Formula, Space group, Case, Method, Remark, Formation energy [eV]
YInN2, P4/mmm, "neutral In_i center, 32-atom cell, from the pure elements", rev-vdW-DF2, doubtful: it includes the strain energy of another functional's geometry, 7.35